DFT results

r²SCAN run on Cu2InAlS4 [I-42m] finished: electric field gradient Vzz at S = 5.57 ×10²¹ V/m², S-site field-gradient asymmetry parameter = 0.92, magnitude of CQ(S) = 9.35 MHz, highest S NQR frequency = 5.30 MHz